First-principles data

With RPBE on rescaled r2SCAN geometries, we obtain for He bound to the Si vacancy in dinickel silicide (space group Pnma, #62) (remark: not checked against measurements) a log10 of the vacancies per host atom needed to trap half of the He (100 °C) of -34.6, a log10 of the vacancies per host atom needed to trap half of the He (400 °C) of -19.6 and a log10 of the vacancies per host atom needed to trap half of the He (800 °C) of -12.6.